{"compound": "Cu3LiNa2Cl6", "space_group": "P31m, No. 157", "method": "r²SCAN", "remark": "doubtful: it includes the strain energy of another functional's geometry", "E_mix (ref. LiCuCl2 and NaCuCl2, both P3m1) [meV/atom]": -3.675}